Computed values

DFT-r2SCAN run on O2Pu2S (P-3m1, No. 164) finished: maximum local spin moment = 4.948 Bohr magnetons